Computed values

Ca2Pd2Ga intermetallic in Fdd2, no. 43 by r2SCAN → density of states within about 0.4 eV of the Fermi level 0.433 states/eV per atom
TaNbPd2 intermetallic in Pmma, no. 51, 1 + 1 superlattice by HSE12+SOC → density of states within about 0.4 eV of the Fermi level 0.426 states/eV per atom
SrCaMg2Cu4 intermetallic in P4/mmm, no. 123, 2 + 2 superlattice by r2SCAN → density of states within about 0.4 eV of the Fermi level 0.412 states/eV per atom
HfSnTe4 (hafnium tin telluride) in P3m1, no. 156, 1 + 1 superlattice by SOGGA → density of states within about 0.4 eV of the Fermi level 0.427 states/eV per atom
Sc4InGaS2 (scandium indium gallium sulfide) in P-6m2, no. 187, 1 + 1 superlattice by PBEsol+SOC → density of states within about 0.4 eV of the Fermi level 0.567 states/eV per atom
GeSiTi2 in P21/c, no. 14, 2 + 2 superlattice by r2SCAN → density of states within about 0.4 eV of the Fermi level 0.391 states/eV per atom
FeCoSi in Pnma by rVV10 → density of states within about 0.4 eV of the Fermi level 1.002 states/eV per atom, spin polarisation near the Fermi level -38.82 %, largest spin moment on one atom 1.809 μB
Co6AlGa in P4/mmm, 1 + 1 superlattice by PBEsol+SOC → density of states within about 0.4 eV of the Fermi level 1.316 states/eV per atom, largest spin moment on one atom 1.569 μB, largest orbital moment on one atom, in size 0.076 μB
Hf3Nb3Sn2 in R32, 1 + 1 superlattice by r2SCAN → density of states within about 0.4 eV of the Fermi level 1.181 states/eV per atom
V3Cr3Sn2 intermetallic in R32, no. 155, 1 + 1 superlattice by PBEsol → density of states within about 0.4 eV of the Fermi level 0.724 states/eV per atom, highest zone-centre vibration of the computed cell 293.5 cm⁻¹
HfV2MoN2 (hafnium vanadium molybdenum nitride) in Imm2, no. 44 by r2SCAN → density of states within about 0.4 eV of the Fermi level 0.589 states/eV per atom
MnP-type nickel monosilicide in Pnma, no. 62 by LDA → density of states within about 0.4 eV of the Fermi level 0.281 states/eV per atom
AlGaSnBi2 in P4/mmm, 2 + 2 superlattice by PBEsol → density of states within about 0.4 eV of the Fermi level 0.534 states/eV per atom
A15 GeMo3 in Pm-3n, no. 223 by LDA → density of states within about 0.4 eV of the Fermi level 0.493 states/eV per atom
MgHf2In in P4/mmm by HSE06 → density of states within about 0.4 eV of the Fermi level 0.654 states/eV per atom
Pt2NiGa intermetallic in I4/mmm, no. 139 by PBEsol+SOC → density of states within about 0.4 eV of the Fermi level 0.979 states/eV per atom, largest spin moment on one atom 0.211 μB, largest orbital moment on one atom, in size 0.017 μB
Ti2Rh intermetallic in C2/m, no. 12 by HSE06 → density of states within about 0.4 eV of the Fermi level 0.635 states/eV per atom
BaPt2Ag2Au intermetallic in Cccm, no. 66 by r2SCAN+rVV10 → density of states within about 0.4 eV of the Fermi level 0.317 states/eV per atom
Sr2CdSi (strontium cadmium silicide) in Amm2, no. 38 by PBEsol → density of states within about 0.4 eV of the Fermi level 0.722 states/eV per atom
CaIrPtGe2 (calcium iridium platinum germanide) in P4/nmm, no. 129 by r2SCAN+SOC → density of states within about 0.4 eV of the Fermi level 0.355 states/eV per atom
GeS4Sc6Si in Pmmm, no. 47, 1 + 1 superlattice by revTPSS → density of states within about 0.4 eV of the Fermi level 0.317 states/eV per atom
Ni2GaSnAl intermetallic in P2/c, no. 13, 2 + 2 superlattice by HSE12s → density of states within about 0.4 eV of the Fermi level 0.176 states/eV per atom
K2NbCl2Br4 in C2/m by r2SCAN → density of states within about 0.4 eV of the Fermi level 0.768 states/eV per atom
Co2HfIn2Pd2Ti in P4mm, no. 99, 1 + 1 superlattice by v2-sregTM → density of states within about 0.4 eV of the Fermi level 0.565 states/eV per atom, spin polarisation near the Fermi level 10.76 %, largest spin moment on one atom 0.940 μB
CdI2-type hafnium(IV) telluride by LDA+SOC → density of states within about 0.4 eV of the Fermi level 0.324 states/eV per atom
AlGaNiPt2Ti in Pmm2, no. 25, 2 + 2 superlattice by r2SCAN → density of states within about 0.4 eV of the Fermi level 0.636 states/eV per atom
Y4PTeSe2 in P2/m by BEEF-vdW → density of states within about 0.4 eV of the Fermi level 0.402 states/eV per atom
HfTiInAl intermetallic in P4mm, no. 99 by HSE12s+SOC → density of states within about 0.4 eV of the Fermi level 0.568 states/eV per atom
MnGaB (manganese gallium boride) in C2/m, no. 12 by r2SCAN-L → density of states within about 0.4 eV of the Fermi level 0.388 states/eV per atom
ScTiGe (scandium titanium germanide) in P4/nmm, no. 129 by PBEsol+SOC → density of states within about 0.4 eV of the Fermi level 0.905 states/eV per atom
LaCd3 intermetallic in Fm-3m, no. 225 by M11-L → density of states within about 0.4 eV of the Fermi level 0.353 states/eV per atom
C2Ge6PbSi in Imm2, no. 44, 1 + 1 superlattice by PBEsol (remark: doubtful) → density of states within about 0.4 eV of the Fermi level 0.250 states/eV per atom